cleavage of CH3CHCHC* into CH2CHCHC* and H* on Al/Cu-terminated η2-CuAl(001) (setting with b shortest and a longest) | RPBE//rev-vdW-DF2 (remark: not checked against measurements) | surface reaction energy ΔE, each adsorbate in its own cell 0.04 eV
β-Ga2O3 (C2/m), substitutional lithium on the gallium site, charge +1, spin 3/2, on the Ga site with 4 O at a mean 1.84 Å, about Cs symmetry, nucleus: Li with 4 O at 1.81 to 1.93 Å, part of the defect, 1.93 Å from the atom with the most spin | r2SCAN on HSE06 geometries (remark: the ground state is unsure) | a_iso(⁷Li) -3.22 MHz | anisotropic ⁷Li hyperfine constant b (A∥ = a + 2b) -0.61 MHz | ⁷Li quadrupolar coupling constant CQ 0.17 MHz | atomic spin population (Voronoi partitioning) -0.011 electrons
amorphous Ga-Zn mixed oxide with a molar Ga-to-Zn ratio of 2:1, O atom (bonded to 1 Ga and 2 Zn at 1.85 to 1.95 Å), pristine structure from quench run 7 | r2SCAN (remark: such values missed their lab check; a learned potential made the glass; the sign means little, as η is near 1) | ¹⁷O quadrupolar coupling constant C_Q -5.17 MHz | EFG asymmetry parameter η 0.90
monoclinic HfO2, hydrogen at an interstitial site adjacent to substitutional barium on the hafnium site, μ_tot(q = 0) = 1 μB, μ_tot(q = -1) = 0 μB, q = -1 in a metastable atomic configuration | HSE06 (remark: one charge is never the lowest (negative U); the host also self-traps holes; such energies were too low in their lab check) | vertical luminescence energy for valence-band hole capture, initial defect charge -1 0.17 eV | vertical optical ionization energy, hole to the valence band, initial charge state 0 3.00 eV
isolated system of one neutral lutetium atom and one neutral mercury atom, unrestricted formalism, lowest electronic state obtained | scalar-relativistic r2SCAN | number of excess majority-spin electrons at a distance of 1.6 Å 3 | number of excess majority-spin electrons at a distance of 2 Å 1 | number of excess majority-spin electrons at a distance of 2.2 Å 1 | number of excess majority-spin electrons at a distance of 2.4 Å 1 | number of excess majority-spin electrons at a distance of 2.6 Å 1 | number of excess majority-spin electrons at a distance of 2.8 Å 1
dissociative electron ionisation of isolated MgCl(NiPr2) (products: MgCl, rearranged NiPr2⁺, 2 e⁻) | PBE0-D3(BJ)//ωB97X-D3(BJ) (remark: not checked against measurements) | thermochemical threshold Eth(0 K) 7.53 eV
zinc blende GaAs (F-43m), platinum at an interstitial site, charge +1, spin 1/2, about C1 symmetry, nucleus: Ga with 3 As at 2.40 to 2.57 Å and 1 Pt at 2.43 Å, 3.0 Å from the atom with the most spin | HSE06 (remark: the isotropic part lacks core polarization) | A_iso(⁶⁹Ga) 45.9 MHz | anisotropic part (A∥ − a_iso)/2 of the ⁶⁹Ga hyperfine interaction 6.36 MHz
a-HfO2 on a-In2O3, O atom (bonded to 3 In at 2.04 to 2.11 Å; 2.9 Å from the defect's centre; 3.2 Å into the amorphous In2O3 from the interface) at an In vacancy with added 3 H (charge 0; 3.4 Å into the amorphous In2O3 from the interface) in a stack | HSE06 ΔSCF (remark: atoms' shifts narrowly missed their lab check; one small model of the interface; includes a wider rearrangement of the stack) | O 1s binding energy shift relative to the average inside the defect-free amorphous In2O3 -0.37 eV
cubic BN, substitutional carbon on the nitrogen site adjacent to substitutional carbon on the boron site, charge +1, spin 1/2, about Cs symmetry, nucleus: B with 3 N at 1.55 to 1.59 Å and 1 C at 1.60 Å, 1.6 Å from the atom with the most spin, mean of 2 alike | HSE06 | ¹¹B nuclear quadrupole coupling eQV_zz/h -0.89 MHz | EFG asymmetry parameter η 0.52 | atomic spin population (Voronoi partitioning) 0.012 electrons | s-projected spin magnetization within the atom's PAW sphere -0.001 electrons | p contribution to the site's PAW-sphere spin magnetisation 0.006 electrons
unmodified RuAl (110) surface, ordered monolayer of the alcohol C8H18O (R-OH → RO* + ½ H2, R = octyl), 5.32 × 10¹⁴ molecules/cm², 2 per cell | BEEF-vdW on rev-vdW-DF2 geometries (remark: this kind of calculation missed its lab check; r2SCAN+rVV10's magnetism here may be an artefact; such changes were mostly too negative) | work function difference (coated minus uncoated) -2.10 eV
Cu(111) clean surface, reaction F* + SiMe3* → SiMe3F (ligand's removal by a reducing agent's fragment; following SiMe3F → SiMe3* + F*; the grafted Si is bonded to three Cu of the surface), 0.88 nm² supercell | transition-state theory on r2SCAN+rVV10 (remark: not checked against measurements) | decadic logarithm of the kinetic constant for passing over the barrier, k in s⁻¹, at 100 °C 2.8 | decadic logarithm of the kinetic constant for passing over the barrier, k in s⁻¹, at 200 °C 5.0 | decadic logarithm of the kinetic constant for passing over the barrier, k in s⁻¹, at 300 °C 6.4 | decadic logarithm of the kinetic constant for passing over the barrier, k in s⁻¹, at 400 °C 7.5
one Ti atom filling a single Co vacancy 1.9 Å beneath the Co/Si-terminated (110) facet of CoSi2, Ti shifts off the site during geometry optimization | RPBE on rescaled rev-vdW-DF2 geometries (remark: the same calculation in rev-vdW-DF2 missed its lab check on pure metals; metastable, as the impurity lies lower away from the site; reference state: metastable, as the impurity lies lower away from the site) | segregation energy ΔE_seg referenced to a like site 3.8 Å beneath the surface (negative values favour this site) -0.52 eV
one Ni interstitial in phosphorus-doped silica glass with one P per eight Si, mean of per-cell minimum-energy sites | HSE06 on r2SCAN geometries (remark: not checked against measurements; the glass is a bond-switching model) | (2+/+) double donor level above the valence band 2.28 eV | (+/0) donor level above the valence band 4.65 eV | (0/-) acceptor level above the valence band 4.75 eV
a-HfO2 on a-SiO2, Si atom (bonded to 1 H at 1.45 Å and 3 O at 1.63 to 1.64 Å; bonded to the added H; 0.2 Å into the amorphous SiO2 from the interface) at interstitial H (charge -1; 0.4 Å into the amorphous SiO2 from the interface) in a stack | r2SCAN ΔSCF on HSE06 geometries (remark: atoms' shifts narrowly missed their lab check; one small model of the interface; includes a wider rearrangement of the stack; the frozen core made Si's shifts 12% too large in test molecules) | Si 2p binding energy shift relative to the average inside the defect-free amorphous SiO2 -1.20 eV
H/Si(111), reaction SnH4(g) + H* → SnH3* + H2(g) (exchange with a surface group; the molecule's Sn atom gives one of its own H atoms to the leaving group, and takes the surface's) at a surface Si atom, cell area 1.15 nm² | HSE06-D3(BJ)//r2SCAN+rVV10 with a ωB97M-V cluster correction (remark: not checked against measurements) | ΔE_ads of the pre-reaction complex (negative when bound) -0.23 eV | reaction energy with reactants and products at infinite separation -0.52 eV | reaction energy from isolated reactants to adsorbed products (before desorption) -0.52 eV | desorption energy of the gas-phase product 0.00 eV
Al8SbAs7 (F-43m), interstitial F, an ordered alloy, with the pure elements as reservoirs | r2SCAN with HSE06 band edges (remark: a lower state may be missing; not checked against measurements) | formation energy (EF = Eg/2) -3.28 eV | lowest-formation-energy charge state at midgap -1 e
VN (P-6m2), In migration by the vacancy mechanism, on V's site, paired with a vacancy of V | r2SCAN (remark: not checked against measurements; a structure wasn't relaxed in its final electronic state) | solute–vacancy binding enthalpy at 0 K (positive when the pair is bound) 0.80 eV
atomic zinc adsorbed on molybdenum (110) with zinc preadsorbed at 14.3 atoms/nm², supercell area of 1.75 nm² | optB88-vdW//rev-vdW-DF2 (remark: the same calculation in rev-vdW-DF2 missed its lab check on clean surfaces) | adsorption energy E_ads (negative = bound) -0.69 eV
IrO2 (P42/mnm), S at a vacancy trap on the Ir sublattice, S coordinated by 3 O, vacancy formation energy included, S referenced to S2 gas and removed Ir to elemental Ir | PBEsol on rescaled r2SCAN geometries (remark: not checked against measurements) | solution energy E_sol excluding zero-point energy 1.65 eV | heat of solution with the ZPE correction calculated in r2SCAN 1.71 eV
Sc,V co-doped antipolar orthorhombic Pbca ZrO2 with 9.38% Sc and 9.38% V on the cation sites, stress-free, Zr26Sc3V3O64 SQS supercell, one configuration | LDA (remark: not checked against measurements) | energy relative to the polar orthorhombic Pca2_1 phase 6.0 meV per formula unit
amorphous Ga-Zn oxide (Ga:Zn = 1:2), Zn atom (bonded to 4 O; 3.53 Å from the defect) at an O vacancy holding one H (charge -1; as H on metal; the missing O was bonded to 4 Zn; nearest metals Zn at 1.8 Å, Zn at 1.8 Å, Zn at 2.0 Å, Zn at 2.2 Å and Ga at 3.1 Å) | HSE06 on r2SCAN geometries (remark: such values missed their lab check; a learned potential made the glass; it may ionize in a larger cell; metals trap two of the electrons, and in HSE06 such forms are almost never as stable as charge +1) | ⁶⁷Zn quadrupolar coupling constant C_Q -20.4 MHz
Cu diffusion along the coincidence interface of Ru(0001) with N-terminated WC-type TaN(0001), 16:13 heterointerface supercell, azimuthal angle 13.9°, misfit strain of 2.2% and 2.2% accommodated in TaN | PBEsol (remark: the same calculation in r2SCAN missed its lab check; an idealized interface; not relaxed in its magnetic state) | [2-1-10] diffusion activation energy, migration plus any defect formation 2.96 eV | [01-10] diffusion activation energy, migration plus any defect formation 2.96 eV | activation energy difference relative to bulk diffusion, along the easiest direction -2.06 eV | activation energy in the easiest direction minus the bulk value, plus the segregation energy -2.92 eV
bare Ir(111), band of the Ir-O stretch of O bonded to Ir and Mo (one mode per cell) at the reacting site after the step MoOCl4 → MoOCl3* + Cl*, 1.0 nm² cell | rev-vdW-DF2 (remark: the product may have lower forms) | average bond length for the stretching mode 2.080 angstrom
bare Al(111), band of the umbrella of CH3 bonded to N (2 modes per cell) at the reacting site after the step SiMe3* → SiMe2* + Me* (earlier: SiMe3(NMe2) dissociates at its bond to NMe2), 1.1 nm² cell | PBEsol (remark: not checked against measurements; the product may have lower forms) | infrared intensity per cell for polarization perpendicular to the surface 0.1 km/mol